Computed values

At the optB88-vdW//rev-vdW-DF2 level, the reaction Ru(dmbd)(CO)3* → Ru(CO)3* + dmbd* on Ru(10-15) precovered with 11.8 H per nm² (1.69 nm² cell, dmbd: 2,3-dimethylbutadiene) (remark: the same calculation in rev-vdW-DF2 missed its lab check on clean surfaces' barriers; the clean surface was searched harder than the layer; DFT didn't follow the whole path; it binds differently on the clean surface) shows a TS energy shift, covered minus clean surface, gas-referenced of 2.35 eV. According to rev-vdW-DF2, the reaction Ir(C2H4)2(acac)* → Ir(C2H4)2* + acac* on Ir(111) precovered with 7.4 Si per nm² (1.61 nm² cell, acac: acetylacetonate) (remark: this method missed its lab check on clean surfaces' barriers; the clean surface's value is doubtful) has a TS energy shift, covered minus clean surface, gas-referenced of -0.81 eV. At the r2SCAN+rVV10//rev-vdW-DF2 level, the reaction Rh(cod)(Cp)* → Rh(cyclo[CCHCHCHCH])(cod)* + H* on Rh(111) precovered with 7.6 O per nm² (1.57 nm² cell, cod: 1,5-cyclooctadiene) (remark: the same calculation in rev-vdW-DF2 missed its lab check on clean surfaces' barriers; the layer has a lower arrangement that the search missed; the layer rearranges into a higher form than its reference, and a lower one may exist; the search may have missed a lower arrangement of the layer; the slab's lower magnetic state isn't used) shows a TS energy shift, covered minus clean surface, gas-referenced of 0.29 eV. According to RPBE//rev-vdW-DF2, the reaction Mo(CH2CHCH2)Cp(CO)2* → Mo(CH2CCH2)Cp(CO)2* + H* on Mo(321) precovered with 1.8 CH2CHCH2 per nm² (1.67 nm² cell) (remark: the layer rearranges into a higher form than its reference, and a lower one may exist; the search may have missed a lower arrangement of the layer; the clean surface was searched harder than the layer; it binds differently on the clean surface) has a TS energy shift, covered minus clean surface, gas-referenced of 2.10 eV. According to optB88-vdW//rev-vdW-DF2, bond scission in SiH3N(CH3)2* to give N(CH3)2* and SiH3* on Si-terminated Mo3Si(110) with a pre-existing Br adlayer of 7.4 atoms per nm² (1.35 nm² cell) (remark: the same calculation in rev-vdW-DF2 missed its lab check on clean surfaces' barriers; it binds differently on the clean surface) has a TS energy shift, covered minus clean surface, gas-referenced of 3.64 eV. At the RPBE//rev-vdW-DF2 level, the reaction Ti(CH3)Cl3* → Ti(CH3)Cl2* + Cl* on Al-terminated γ-TiAl(110) precovered with 17.5 Al per nm² (1.37 nm² cell) (remark: DFT didn't follow the whole path; it binds differently on the clean surface) shows a TS energy shift, covered minus clean surface, gas-referenced of 1.09 eV. At the RPBE//rev-vdW-DF2 level, SiCl4(ads) → SiCl3(ads) + Cl(ads) on Ni-terminated δ-Ni2Si(100) (axes b < a < c), O-precovered at 7.6 nm⁻² (1.05 nm² cell) (remark: the layer has a lower arrangement that the search missed; the surface itself rearranges; counts from the reactant's rearranged layer; may include a further rebuilding of the surface; the clean surface's value is doubtful; it binds differently on the clean surface) shows a TS energy shift, covered minus clean surface, gas-referenced of 0.86 eV. According to optB88-vdW//rev-vdW-DF2, the reaction Cu(hfac)(cod)* → Cu(hfac)* + cod* on Al-terminated θ-CuAl2(001) precovered with 3.8 C2H5 per nm² (1.83 nm² cell, cod: 1,5-cyclooctadiene, hfac: hexafluoroacetylacetonate) (remark: the same calculation in rev-vdW-DF2 missed its lab check on clean surfaces' barriers; the surface itself rearranges; the layer rearranges into a higher form than its reference, and a lower one may exist; it binds differently on the clean surface; further bonds break past the saddle) has a TS energy shift, covered minus clean surface, gas-referenced of 0.36 eV. According to optB88-vdW//rev-vdW-DF2, the reaction SiHCl3* → SiHCl2* + Cl* on Co/Si-terminated CoSi(100) precovered with 1.3 iPr-amd per nm² (1.56 nm² cell, iPr-amd: N,N'-diisopropylacetamidinate) (remark: the same calculation in rev-vdW-DF2 missed its lab check on clean surfaces' barriers; the saddle is mainly another motion than the bond's breaking; it binds differently on the clean surface; the clean surface's cell may differ in width) has a TS energy shift, covered minus clean surface, gas-referenced of 0.52 eV. According to RPBE//rev-vdW-DF2, the reaction Ru(acac)2(CO)2* → Ru(acac)(CO)2* + acac* on Al-terminated RuAl(100) precovered with 2.5 CH3 per nm² (1.61 nm² cell, acac: acetylacetonate) (remark: the clean surface was searched harder than the layer; it binds differently on the clean surface) has a TS energy shift, covered minus clean surface, gas-referenced of 0.49 eV. According to rev-vdW-DF2, the dissociation of adsorbed WOF4 into adsorbed WOF3 and F on W-covered, Si-terminated tetragonal WSi2(112) (18.5 W nm⁻²) (1.24 nm² cell) (remark: this method missed its lab check on clean surfaces' barriers; the layer is metastable; only an estimate, as no saddle converged; it binds differently on the clean surface; the clean surface's value is doubtful) has a TS energy shift, covered minus clean surface, gas-referenced of -4.88 eV. At the RPBE//rev-vdW-DF2 level, the dissociation of adsorbed Si2Cl6 into adsorbed SiCl2SiCl3 and adsorbed Cl on the Si-terminated (011) surface of IrSi (b < a < c setting) precovered with 7.6 Si per nm² (1.57 nm² cell) (remark: it binds differently on the clean surface) shows a TS energy shift, covered minus clean surface, gas-referenced of -0.39 eV.